Simulation summary

amorphous (SiO2)0.864(P2O5)0.136 / r²SCAN (remark: a learned potential made the glass) / static dielectric constant: 4.17